Q: What does PBEsol on r2SCAN geometries give for Tl_Al at the (0001) I2 stacking fault in AlN (aluminium nitride) (P63mc) (net charge 0 e) (remark: not checked against measurements)?
A: The ΔE_seg (site adjacent to the fault plane, nearest position, negative = segregation favored) is -0.306 eV.

Task: estimate the PBEsol on rescaled r2SCAN geometries (VASP) result for H in an interstitial site at the intrinsic (111) stacking fault in GaAs (gallium monoarsenide) (F-43m) (net charge +1 e) (remark: not checked against measurements; uncertain by about 0.005 eV from the potential step across the fault).
Answer: minimum segregation energy over sites in the planar fault, for the side of the polar fault on which the defect has the lower energy, negative if bound to the fault -0.054 eV

Q: What does HSE06 on r2SCAN geometries give for P on N's site at the I1 stacking fault on (0001) in GaN (P63mc) (charge 0) (remark: not checked against measurements)?
A: The ΔE_seg (site adjacent to the fault plane, nearest position, negative = segregation favored) is -0.071 eV.

Q: What does PBEsol on rescaled r2SCAN geometries (VASP) give for Te_Si at the (111) extrinsic stacking fault in Si (elemental silicon) (Fd-3m) (net charge 0 e) (remark: not checked against measurements)?
A: The ΔE_seg (site adjacent to the fault plane, nearest position, negative = segregation favored) is -0.026 eV and the segregation energy at the lowest-energy site near the fault (negative = bound) is -0.070 eV.

Q: What does r2SCAN give for As on In's site at the I2 stacking fault on (0001) in InN (P63mc) (charge 0) (remark: not checked against measurements; the reference site may not be converged; the charge may not stay on the guest)?
A: The ΔE_seg (site adjacent to the fault plane, nearest position, negative = segregation favored) is -0.012 eV, the segregation energy at the lowest-energy site near the fault (negative = bound) is -0.113 eV and the change in fault energy per 1% of sites, estimated for a dilute random solid solution is -2.4 mJ/m².

Q: What does r2SCAN+rVV10 on rescaled rev-vdW-DF2 geometries give for C in place of one Co atom 0.9 Å below the Co/Si-terminated CoSi(100) surface (C relaxes off the site) (remark: the same calculation in rev-vdW-DF2 missed its lab check on pure metals; the slab may have a lower magnetic state; reference state: run without spin, though it may be magnetic)?
A: The segregation energy relative to the equivalent site 4.3 Å below the surface (negative if this site is favored) is -1.71 eV.

Task: estimate the r2SCAN result for P_Re at the (0001) I2 stacking fault in Re (rhenium) (P63/mmc) (remark: not checked against measurements; the reference site may not be converged).
Answer: ΔE_seg (site adjacent to the fault plane, nearest position, negative = segregation favored) 0.497 eV and segregation energy at the lowest-energy site near the fault (negative = bound) 0.074 eV

Task: estimate the r2SCAN (VASP) result for Ge on C's site at the intrinsic stacking fault on (111) in SiC (F-43m) (charge 0) (remark: not checked against measurements).
Answer: ΔE_seg (site adjacent to the fault plane, nearest position, negative = segregation favored) -0.035 eV and change in the fault energy per 1% of sites (of the C sites, estimated for a dilute random solution) 1.7 mJ/m²

Q: What does RPBE on rescaled rev-vdW-DF2 geometries give for the I_Zr defect 4.3 Å beneath the Si-terminated (021) surface of ZrSi2 (axes c < a < b, I relaxes off the site) (remark: the same calculation in rev-vdW-DF2 missed its lab check on pure metals; reference state: a host atom moved far off its site)?
A: The segregation energy relative to the equivalent site 4.6 Å below the surface (negative if this site is favored) is 0.72 eV.

Task: estimate the RPBE on r2SCAN geometries result for Ti replacing Ru at the coherent twin interface with (10-11) twin plane in Ru (elemental ruthenium) (P63/mmc) (remark: not checked against measurements; the reference site may not be converged).
Answer: segregation energy at the smaller site in the fault plane (negative = bound) -0.006 eV and segregation energy at the lowest-energy site near the fault (negative = bound) -0.245 eV

Q: What does rev-vdW-DF2 give for Ni in place of one Pd atom in the top plane of the Pd(100) surface (remark: this method missed its lab check on pure metals; magnetic, but relaxed without spin; reference state: magnetic, but relaxed without spin)?
A: The segregation energy relative to the equivalent site 3.9 Å below the surface (negative if this site is favored) is 0.19 eV.

Task: estimate the r2SCAN result for Ag on Cu's site at the top of the slip by 1/6[11-2] on (111) in Cu (Fm-3m) (remark: not checked against measurements).
Answer: ΔE_seg (site adjacent to the fault plane, nearest position, negative = segregation favored) -0.070 eV and change in fault energy per 1% of sites, estimated for a dilute random solid solution -2.9 mJ/m²

Q: What does BEEF-vdW on rescaled rev-vdW-DF2 geometries give for the Al_Ir defect 0.8 Å beneath the Si-terminated (011) surface of IrSi (shortest axis b, longest axis c) (remark: the same calculation in rev-vdW-DF2 missed its lab check on pure metals; reference state: a whole plane shifted sideways, so it may depend on the slab's size)?
A: The segregation energy relative to the equivalent site 3.5 Å below the surface (negative if this site is favored) is -0.21 eV.

Q: What does HSE06 on r2SCAN geometries give for the As vacancy at the antiphase boundary on (110) in InAs (F-43m) (after sliding sideways from the ideal structure, charge +1) (remark: not checked against measurements; the reference site may not be converged)?
A: The ΔE_seg (site adjacent to the fault plane, nearest position, negative = segregation favored) is -0.727 eV.

Task: estimate the r2SCAN (VASP) result for Ti substituting for Ga at the (110) antiphase boundary in GaP (gallium monophosphide) (F-43m) (after in-plane rigid-body translation from the ideal configuration, in the +1 charge state) (remark: not checked against measurements).
Answer: ΔE_seg (site adjacent to the fault plane, nearest position, negative = segregation favored) 0.615 eV and segregation energy at the lowest-energy site near the fault (negative = bound) -0.080 eV

Task: estimate the BEEF-vdW on rescaled rev-vdW-DF2 geometries result for Ni-terminated δ-Ni2Si(100) with Sn substituted for one Si atom 3.1 Å below the surface (shortest axis b, longest axis c) (remark: the same calculation in rev-vdW-DF2 missed its lab check on pure metals).
Answer: segregation energy relative to the equivalent site 3.5 Å below the surface (negative if this site is favored) 0.04 eV